| Crystal | Space group | Functional | Result |
|---|---|---|---|
| BTaO4 | No. 216 | DFT-PBEsol | Voigt–Reuss–Hill shear modulus 36.56 GPa; polycrystalline Young's modulus (Hill) 100.7 GPa; C11 171.0 GPa; C12 120.3 GPa; C44 46.79 GPa |
| WVNbTa | No. 216 | MACE-MPA-0 (machine-learned potential) | Voigt–Reuss–Hill shear modulus 45.46 GPa; polycrystalline Young's modulus (Hill) 127.6 GPa; C11 340.1 GPa; C12 159.5 GPa; C44 27.62 GPa; Poisson's ratio νH in the Hill approximation 0.403 |
| ZnCu3Y2 | No. 166 | MACE-MPA-0 (machine-learned potential) | Voigt–Reuss–Hill shear modulus 28.18 GPa; polycrystalline Young's modulus (Hill) 75.05 GPa; C11 120.1 GPa; C12 49.16 GPa; C13 54.32 GPa; C33 113.3 GPa |
| ordered Cd0.75Mg0.25S0.5Te0.5 | No. 160 | DFT-PBEsol | Voigt–Reuss–Hill shear modulus 14.58 GPa; polycrystalline Young's modulus (Hill) 39.67 GPa; C11 70.47 GPa; C12 36.00 GPa; C13 33.23 GPa; C33 79.18 GPa |